Task: estimate the N12-SX result for ordered Cd0.125Hg0.375Mg0.5S0.25Se0.75 (space group Cm) (-2% [010] uniaxial strain).
Answer: calculated E_gap 1.1 eV

Task: estimate the r2SCAN result for La2Fe2CSi2 (space group C2/m).
Answer: atomic volume 18 Å3/atom

Q: What does BEEF-vdW give for KNaPH (space group P3m1)?
A: The average electron effective mass is 0.26 m_0.

Q: What does HSE06 give for ZnInAsSe (space group R3m) ((0001)-plane biaxial strain: +4.5%)?
A: The calculated smallest direct gap is 0.893 eV, the median optical transition energy is 4.795 eV, the E_strain is 36.41 meV/atom and the half-trace of the in-plane stress tensor (compression negative) is 4.620 GPa.